At the PET-OMat-S (machine-learned potential) level, Zn₃SiAl (P6₃mc) (remark: doubtful: it relaxed to a cell whose proportions differ from the given one's by over 8%) shows a lowest zone-centre optic mode frequency (negative when imaginary) of 11.60 1/cm. According to HSEsol+SOC, Sr₂Ag₃In (Cm) (external pressure of 1 GPa) has a density of states within about 0.2 eV of the Fermi energy of 0.474 states/eV per atom.